## NpIn3 in #221
DFT-r2SCAN results
Np 6d orbital occupancy per atom: 2.8
barycentre of the filled part of the Np 6d band referenced to the Fermi energy: -2.45 eV
Np 5f orbital occupancy per atom: 4.0
barycentre of the filled part of the Np 5f band referenced to the Fermi energy: -1.29 eV
In 5s orbital occupancy per atom: 1.1
barycentre of the filled part of the In 5s band referenced to the Fermi energy: -5.45 eV